First-principles data

We ran r²SCAN on the tungsten–yttrium anti-site defect pair in monoclinic yttrium oxytungstate (Y2WO6) (P2/c) (charge: 0) and found that its swap energy ΔE_swap for two nearby atoms is 2.60 eV.
We ran r²SCAN+rVV10 on the tellurium–yttrium anti-site defect pair in rhombohedral YMo6Te8 (R-3) (charge: 0) and found that its swap energy ΔE_swap for two nearby atoms is 3.22 eV.
When the hafnium–vanadium anti-site defect pair in tetragonal HfVGe (P4/nmm) (charge: 0) is calculated with r²SCAN, the swap energy ΔE_swap for two nearby atoms is 1.89 eV.
When Al and Nb on each other's sites in Ba2AlNbO6 (Fm-3m) (charge: 0) is calculated with r²SCAN, the swap energy ΔE_swap for two nearby atoms is 1.23 eV.
When the phosphorus–ruthenium anti-site defect pair in MnP-type ruthenium monophosphide (charge: 0) is calculated with r²SCAN, the swap energy ΔE_swap for two nearby atoms is 4.37 eV.
When the rhodium–silicon anti-site defect pair in tetragonal CaRh2Si2 (I4/mmm) (charge: 0) is calculated with r²SCAN, the swap energy ΔE_swap for two nearby atoms is 3.60 eV.
We ran r²SCAN on the oxygen–phosphorus anti-site defect pair in monoclinic copper metaphosphate (CuP2O6) (C2/c) (charge: 0) (remark: ends as another defect, in which an exchanged atom lies far from the site that it was given) and found that its swap energy ΔE_swap for two nearby atoms is 6.65 eV.
When the arsenic–ruthenium anti-site defect pair in ThCr2Si2-type BaRu2As2 (charge: 0) is calculated with r²SCAN, the swap energy ΔE_swap for two nearby atoms is 5.07 eV.
We ran r²SCAN+rVV10 on the antimony–tellurium anti-site defect pair in rhombohedral Sb8Te9 (R-3m) (charge: 0) and found that its swap energy ΔE_swap for two nearby atoms is 0.33 eV.
We ran r²SCAN on the selenium–yttrium anti-site defect pair in rock-salt yttrium monoselenide (charge: 0) and found that its swap energy ΔE_swap for two nearby atoms is 8.32 eV.
When Ge and Lu on each other's sites in Lu2Ge2O7 (P41212) (charge: 0) is calculated with r²SCAN, the swap energy ΔE_swap for two nearby atoms is 3.75 eV.
When the boron–carbon anti-site defect pair in monoclinic boron carbide (B4C) (Cm) (charge: 0) is calculated with r²SCAN, the swap energy ΔE_swap for two nearby atoms is 0.25 eV.
When the barium–tin anti-site defect pair in monoclinic Ba3Sn2P4 (P21/c) (charge: 0) is calculated with r²SCAN+rVV10, the swap energy ΔE_swap for two nearby atoms is 2.54 eV.
When the indium–scandium anti-site defect pair in rhombohedral Sc2InS (R-3m) (charge: 0) is calculated with r²SCAN, the swap energy ΔE_swap for two nearby atoms is 3.45 eV.
When the nickel–antimony anti-site defect pair in hexagonal Zr5NiSb3 (P63/mcm) (charge: 0) is calculated with r²SCAN, the swap energy ΔE_swap for two nearby atoms is 1.64 eV.
When the aluminum–gallium anti-site defect pair in rhombohedral ordered Ga0.5Al0.5Sb (R3m) (charge: 0) is calculated with r²SCAN+rVV10, the swap energy ΔE_swap for two nearby atoms is 0.00 eV.
When the scandium–yttrium anti-site defect pair in monoclinic YSc3O6 (P21/m) (charge: 0) is calculated with r²SCAN, the swap energy ΔE_swap for two nearby atoms is 0.78 eV.
When the indium–palladium anti-site defect pair in trigonal Pd2In3 (P-3m1) (charge: 0) is calculated with r²SCAN, the swap energy ΔE_swap for two nearby atoms is 1.79 eV.
When S and Ta on each other's sites in TaS3 (C2/m) (charge: 0) is calculated with r²SCAN+rVV10 (remark: ends as another defect, in which an exchanged atom lies far from the site that it was given), the swap energy ΔE_swap for two nearby atoms is 4.01 eV.
When the phosphorus–titanium anti-site defect pair in hexagonal titanium phosphide (TiP) (P63/mmc) (charge: 0) is calculated with r²SCAN, the swap energy ΔE_swap for two nearby atoms is 6.60 eV.
When the cesium–uranium anti-site defect pair in orthorhombic Cs5U2S4ICl8 (Immm) (charge: 0) is calculated with r²SCAN+rVV10, the swap energy ΔE_swap for two nearby atoms is 3.01 eV.
When the rhodium–tin anti-site defect pair in FeSi-type RhSn (charge: 0) is calculated with r²SCAN, the swap energy ΔE_swap for two nearby atoms is 3.50 eV.
When Ir and Sb on each other's sites in IrSb (P63/mmc) (charge: 0) is calculated with r²SCAN, the swap energy ΔE_swap for two nearby atoms is 3.29 eV.
We ran r²SCAN+rVV10 on the manganese–tellurium anti-site defect pair in α-manganese telluride (charge: 0) and found that its swap energy ΔE_swap for two nearby atoms is 6.65 eV.